Calculated properties

formula, symmetry, theory, result
W2C, Pbcn, r2SCAN, elastic compliance S11 at 0 K 2.91 1/TPa; elastic compliance S22 at 0 K 2.39 1/TPa; elastic compliance S33 at 0 K 2.44 1/TPa; elastic compliance S12 at 0 K -1.00 1/TPa; elastic compliance S13 at 0 K -1.09 1/TPa; elastic compliance S23 at 0 K -0.33 1/TPa
ω-WB2, -, r2SCAN, S11 + S12 at 0 K 1.56 1/TPa; elastic compliance S13 at 0 K -0.43 1/TPa; elastic compliance S33 at 0 K 1.67 1/TPa
wurtzite InSb, P63mc, r2SCAN+rVV10, S11 + S12 at 0 K 10.2 1/TPa; elastic compliance S13 at 0 K -2.64 1/TPa; elastic compliance S33 at 0 K 12.4 1/TPa
ordered MoSe0.5S1.5, P3m1, r2SCAN+rVV10, S11 + S12 at 0 K 3.72 1/TPa; elastic compliance S13 at 0 K -0.81 1/TPa; elastic compliance S33 at 0 K 21.4 1/TPa
AgScP2S6, P-31c, r2SCAN+rVV10, S11 + S12 at 0 K 8.10 1/TPa; elastic compliance S13 at 0 K -2.47 1/TPa; elastic compliance S33 at 0 K 35.6 1/TPa
Mg2SeS, P3m1, r2SCAN, S11 + S12 at 0 K 11.1 1/TPa; elastic compliance S13 at 0 K -5.06 1/TPa; elastic compliance S33 at 0 K 17.0 1/TPa
VMoO5, P4/n, r2SCAN+U+rVV10, S11 + S12 at 0 K 10.6 1/TPa; elastic compliance S13 at 0 K -7.12 1/TPa; elastic compliance S33 at 0 K 39.7 1/TPa
Nb3S4, P6_3/m, r2SCAN, S11 + S12 at 0 K 8.10 1/TPa; elastic compliance S13 at 0 K -3.13 1/TPa; elastic compliance S33 at 0 K 7.66 1/TPa